Simulation summary

r²SCAN+rVV10//rev-vdW-DF2 run on the reaction CH3NC(CH3)(O)NCH3* → Me-amd* + O* on Ru(0001), Me-amd: N,N'-dimethylacetamidinate (remark: not checked against measurements) finished: reaction energy for separately adsorbed reactants and products = -1.32 eV
optB88-vdW//rev-vdW-DF2 run on elementary step HCOOH* → COOH* + H* on O-covered Mo(110) with 10.7 preadsorbed O atoms per nm², lateral cell area: 1.12 nm² (remark: not checked against measurements; the layer rearranges into a lower form than its reference; the layer has a lower arrangement that the search missed) finished: reaction energy for separately adsorbed reactants and products = -0.52 eV